Calculated properties

| compound | space group | system | theory | remark | result |
|---|---|---|---|---|---|
| ordered Cd0.25Mg0.5Hg0.25S0.75Se0.25 | Amm2, #38 | - | PET-OMat-S+D3(BJ) (machine-learned potential) | - | shear modulus (Hill average) 15.38 GPa; Young's modulus (Hill average) 42.23 GPa; highest zone-centre vibration of the computed cell 349.1 cm⁻¹; energy of mixing from CdHg3S3Se and CdMg3S3Se in the Amm2 structure 7.720 meV/atom; Poisson's ratio (Hill average) 0.373; longitudinal speed of sound in a polycrystal 4.103 km/s |
| Ni3MnTe4 | P-43m, #215 | - | LDA | not the ground state; doubtful: it includes the strain energy of another functional's geometry | energy of formation -0.02 eV/atom |
| TaTiB3 | Cmcm, #63 | - | optB88-vdW | - | density of states within about 0.4 eV of the Fermi level 0.185 states/eV per atom |
| Pd14MgSb | P4/mmm, #123 | Pt replacing Pd (site 1 of 5), 1-in-28 replacement | vdW-DF-cx | doubtful: it includes the strain energy of another functional's geometry | substitution energy -0.09 eV |
| ordered Mg0.5Cd0.25Zn0.25Te | Amm2, #38 | Cu replacing Cd, 1-in-4 replacement | r2SCAN+D4 | - | net spin moment of the cell 0.901 μB; largest spin moment on one atom 0.225 μB |
| AuAgIn | I4mm | - | HISS | doubtful | mean Fermi velocity 16.39 10⁵ m/s |
| BeP2 | P41212 | (001) surface, 8.5 Å film | r2SCAN | - | surface energy 0.82 J/m2 |
| Ta10Ge7(10-11) slab | P-31m, #162 | d_slab = 8.4 Å | PET-MAD-S 1.6 (machine-learned potential) | - | surface energy 2.05 J/m2 |
| Al4Ag | I4/mmm, #139 | Li replacing Ag, 1-in-5 replacement | vdW-DF2 | doubtful | density of states within about 0.4 eV of the Fermi level 0.362 states/eV per atom |
| HfSe5 | Cmcm, #63 | - | r2SCAN+D3(BJ) | - | volume 25.8 Å³/atom |
| GaFeZr4 | P4/mcc, #124 | - | PBEsol | without LO-TO splitting | top optical phonon 240 cm-1 |
| Cd5ZnS2SeTe3 | Cm, #8 | - | PET-OMat-S (machine-learned potential) | - | energy of formation -0.53 eV/atom |
| PtSn2Se6 | R-3, #148 | - | r2SCAN+rVV10 | doubtful: two programs disagree under rev-vdW-DF2 | mean electron mass 0.73 m_e |
| ordered PdNiGe0.5Si0.5 | P4mm, #99 | Au replacing Ni, 1-in-8 replacement | r2SCAN+rVV10 | - | density of states within about 0.4 eV of the Fermi level 0.291 states/eV per atom |
| FeLaGe2 | P21/m, #11 | - | HSE06 | - | computed band gap 0.00 eV |
| GeSi5 | R32, #155 | - | HSE06 | - | lattice constant a 6.678 Å; lattice constant c 19.12 Å; density 2.875 g/cm³; mean distance to the nearest neighbour 2.359 Å; shortest distance between two atoms other than H 2.351 Å |
| Ga3N2P(110) slab | Cmc21, #36 | d_slab = 10.2 Å | HISS | - | computed band gap 3.21 eV |
| ordered Mg0.5Cd0.5Te | P1, #1 | Ga replacing Cd (site 1 of 2), 1-in-8 replacement | r2SCAN+D3(BJ) | doubtful: the moment doesn't fit the electron count, so bands are partly filled on this k-mesh | net spin moment of the cell 0.850 μB; largest spin moment on one atom 0.209 μB |
| Zn5Cu4Pd | - | (110) thin film, thickness of about 8 Å, with substitution of the outermost Zn by Al | r2SCAN | - | work function 4.75 eV |
| β1-potassium hexafluorouranate(IV) | - | (10-10) face, d_slab = 5.7 Å | PBEsol+U | - | net moment 0.22 μB/atom |
| L12 PtFe3 | - | In replacing Pt, 1-in-8 replacement | PBEsol | - | density of states within about 0.4 eV of the Fermi level 1.214 states/eV per atom; spin polarisation near the Fermi level -25.99 %; largest spin moment on one atom 2.583 μB |
| Ni2IrHf5 | Fmmm, #69 | neutral missing Hf atom (15-fold site), supercell of 32 atoms | SG4 | - | density of states within about 0.4 eV of the Fermi level 0.999 states/eV per atom |
| Mn2YB2 | I4/mmm, #139 | neutral antisite Y on the Mn sublattice, supercell of 25 atoms | LDA | - | density of states within about 0.4 eV of the Fermi level 0.726 states/eV per atom; spin polarisation near the Fermi level 12.87 %; net spin moment of the cell 12.32 μB; largest spin moment on one atom 1.879 μB |
| Zn3SSeTe | Imm2, #44 | P replacing Se, 1-in-5 replacement | PBEsol | - | substitution energy 1.61 eV |
| WTa5(110) slab | P4/mmm, #123 | d_slab = 4.6 Å | r2SCAN | - | mean distance to the nearest neighbour 2.660 Å; distance between the film's outermost nuclei 2.262 Å; shortest distance between two atoms 2.621 Å |
| GaZnAg3Mg | P21/m, #11 | neutral antisite Ga on the Zn sublattice, 36-atom supercell, referenced to the pure elements | PBEsol | - | defect formation energy 0.01 eV |
| Heusler GaNi2Sc | - | - | r2SCAN+rVV10 | - | energy of formation -0.58 eV/atom |
| AlZnZr2(100) slab | I4/mmm, #139 | d_slab = 6.4 Å | HISS | - | computed band gap 0.00 eV |
| In4AlN5 | Cm | neutral N vacancy (site 1 of 5), 30-atom cell, from the pure elements | r2SCAN | - | defect formation energy 2.42 eV |
| Nb2Pd9Zn | P4/mmm | neutral O interstitial, 24-atom cell, from the pure elements | r2SCAN | - | defect formation energy -0.63 eV |
| Hf2N2Se | Immm, #71 | - | r2SCAN | - | computed widest gap near the Fermi level 2.374 eV; computed gap between filled and empty levels 2.374 eV |
| Al10MgO16 | R3m, #160 | N replacing O (site 1 of 8), 1-in-16 replacement | PBEsol | - | net spin moment of the cell 0.999 μB; largest spin moment on one atom 0.402 μB |